{"formula": "water attack on cluster-modeled SiO2 (Si(OSiH3)(OH)2-OSiH3) with Si-O bond rupture in aqueous solution", "case": "4 further explicit waters, in pure water, associative path", "xc": "r2SCAN-D4/SMD//B3LYP-D4", "remark": "this method missed its lab check; the change with temperature is unreliable", "log10 of the per-bond transition state theory rate in s⁻¹ at 80 °C in pure H2O": 1.3, "log10 of the per-bond transition state theory rate in s⁻¹ at 160 °C in pure H2O": 1.3}
{"formula": "interstitial O in amorphous In-Ga-O with an In/Ga atomic ratio of 2/1", "case": "at a site where it rests at charge 0 as a peroxide ion, with O bonded to Ga at 2.14 Å, In at 2.24 Å, In at 2.44 Å, and O bonded to Ga at 2.05 Å, In at 2.23 Å, In at 2.40 Å, In at 2.63 Å, Fermi level at the conduction band minimum, against ½O2", "xc": "DD-PBE0", "remark": "a learned potential made the glass; not checked against measurements, and a related check on crystals missed; a single hole may be bound too weakly; one site in one model; a lower form of another sort isn't counted", "energy required to form the defect in charge state -1 [eV]": -0.14}
{"formula": "α-cristobalite SiO2(101) with 4.9 F atoms per nm²", "case": "ligand transfer F* + AlH(CH3)2 → H* + AlF(CH3)2, which hands H to a top Si atom (originally bonded to 3 O and 1 F), 1.63 nm² cell", "xc": "ωB97M-V//r2SCAN+rVV10 with a CCSD(T) cluster correction", "remark": "r2SCAN+rVV10 missed its lab check on barriers; a higher saddle may lie on the way", "intrinsic activation energy (relative to the adsorbed reactant) [eV]": 0.27, "ETS − E_separated reactants [eV]": -0.23, "reverse activation barrier relative to the adsorbed products [eV]": 0.83, "effective barrier including desorption, defined as the largest rise from any state to a later state [eV]": 0.56}
{"formula": "alpha-calcium difluoride", "case": "La_Ca defect, net spin 1 μB at charge 0 and 0 μB at charge -1, in a metastable form at charge -1", "xc": "HSE06", "remark": "such values missed their lab check", "Franck–Condon shift dFC in charge state 0, from the geometry of charge state -1 [eV]": 1.36, "Huang–Rhys S of the final charge state 0 after a vertical transition at the geometry of charge state -1": 32, "ħω_eff, charge state q = 0, along the 0/-1 configuration coordinate [meV]": 36, "ħω_eff, charge state q = -1, along the 0/-1 configuration coordinate [meV]": 36, "emission FWHM at 0 K for hole capture in charge state -1 [eV]": 0.60}